clean W(110) surface, MoF6 adsorbed on a full inhibitor layer of butanethiol (bound by BuSH → C4H9* + S* + ½ H2; 2.7 per nm²), less one molecule per cell,, A = 1.48 nm² per cell
functional: optB88-vdW//r2SCAN+rVV10
remark: not checked against measurements
adsorption energy of the intact molecule, negative when bound: -3.04 eV

amorphous Al2O3 surface with an OH density of 7.2 nm⁻², bis(ethylcyclopentadienyl)ruthenium adsorbed on a full inhibitor layer of ethanol (bound by EtOH + OH* → C2H5O* + H2O; 5.4 per nm²), A = 1.11 nm² per cell
functional: rev-vdW-DF2//r2SCAN+rVV10
remark: not checked against measurements; one patch of a glass that a learned potential made; the slab has a lower form
adsorption energy of the intact molecule, negative when bound: -0.66 eV

clean TiN(100) surface, butanal adsorbed, A = 1.16 nm² per cell
functional: r2SCAN+rVV10
remark: not checked against measurements
adsorption energy of the intact molecule, negative when bound: -1.59 eV

amorphous SiO2 surface with an OH density of 4.1 nm⁻², Hf(NO3)4 adsorbed on a full inhibitor layer of acetic acid (bound by AcOH + OH* → C2H3O2* + H2O; 3.4 per nm²), less one molecule per cell,, A = 1.45 nm² per cell
functional: ωB97M-V//r2SCAN+rVV10
remark: not checked against measurements; one patch of a glass that a learned potential made; the slab has a lower form
adsorption energy of the intact molecule, negative when bound: -1.50 eV

amorphous Si3N4 surface with 4.3 NH2 nm⁻² and 4.3 NH nm⁻², bis(acetylacetonato)dioxomolybdenum adsorbed on a full inhibitor layer of acetic acid (bound by AcOH + NH2* → C2H3O2* + NH3; 4.3 per nm²), A = 1.16 nm² per cell
functional: optB88-vdW//r2SCAN+rVV10
remark: not checked against measurements; one patch of a glass that a learned potential made; the slab has a lower form
adsorption energy of the intact molecule, negative when bound: -1.26 eV

bare Ru(0001), tricarbonyl(trimethylenemethane)ruthenium adsorbed on a full inhibitor layer of butanethiol (bound by BuSH → C4H9S* + ½ H2; 5.7 per nm²), 1.57 nm² cell
functional: optB88-vdW//r2SCAN+rVV10
remark: not checked against measurements
adsorption energy of the intact molecule, negative when bound: -0.50 eV

bare Mo(110), (diisopropylamino)silane adsorbed on a full inhibitor layer of aniline (bound by aniline → C6H6N* + ½ H2; 2.6 per nm²), 1.54 nm² cell
functional: r2SCAN+rVV10
remark: not checked against measurements
adsorption energy of the intact molecule, negative when bound: -0.60 eV

amorphous HfO2 surface with an OH density of 6.7 nm⁻², HfCl4 adsorbed on a full inhibitor layer of butylphosphonic acid (bound by BuPO3H2 + OH* → PC4H10O3* + H2O; 3.3 per nm²), A = 1.19 nm² per cell
functional: HSE06-D3(BJ)//r2SCAN+rVV10
remark: not checked against measurements; it binds more strongly between the inhibitors; one patch of a glass that a learned potential made
adsorption energy of the intact molecule, negative when bound: -1.36 eV

clean Cu(111) surface, butyl(dimethylamino)dimethylsilane adsorbed, A = 1.48 nm² per cell
functional: r2SCAN+rVV10
adsorption energy of the intact molecule, negative when bound: -1.31 eV

amorphous TiO2 with 4.1 OH nm⁻² after the reaction O-H* + MoOF4 → O-MoOF3* + HF, H2 adsorbed, A = 1.46 nm² per cell
functional: HSE06-D3(BJ)//r2SCAN+rVV10
remark: not checked against measurements; one patch of a glass that a learned potential made; the reference surface relaxed to a lower form
adsorption energy of the intact molecule, negative when bound: -0.15 eV

hydroxylated monoclinic ZrO2(-111), with 4.5 bridging OH per nm², H2O adsorbed on a full inhibitor layer of bis(dimethylamino)dimethylsilane (bound by SiMe2(NMe2)2 + H* → SiC4H12N* + C2H7N; 2.3 per nm²), 1.33 nm² cell
functional: r2SCAN+rVV10
remark: this method missed its lab check on layers' densities and losses
adsorption energy of the intact molecule, negative when bound: -1.05 eV